Compound & System & Functional & Remark & Work function of the surface without the monolayer [eV] \\
\hline
pristine Cu(110) & ordered monolayer of the thiol C8H18S (R-SH → RS* + ½ H2, R = octyl), grafting density 4.46 molecules/nm², 2 per simulation cell & BEEF-vdW on rev-vdW-DF2 geometries & not checked against measurements & 4.65 \\
pristine Ir(111) & ordered monolayer of the phosphonic acid C12H11O3P (R-PO(OH)2 → RPO3H* + ½ H2, R = biphenyl-4-yl), grafting density 3.93 molecules/nm², 2 per simulation cell & BEEF-vdW on rev-vdW-DF2 geometries & not checked against measurements & 5.73 \\